Computed values

| crystal | system | functional | remark | E_ads of the unreacted molecule (negative = bound) [eV] | net reaction energy including product desorption, from separated reactants to separated products [eV] |
|---|---|---|---|---|---|
| otherwise H-covered Si(111) | reaction B2H6(g) → BH3* + BH3(g) (dissociative adsorption) at two neighbouring top atoms (bare Si and bare Si), 1.15 nm² cell | rev-vdW-DF2//r2SCAN+rVV10 | not checked against measurements | -0.35 | 0.58 |